optPBE-vdW run on CaMg2PBi (space group P3m1) finished: theoretical smallest direct gap = 0.757 eV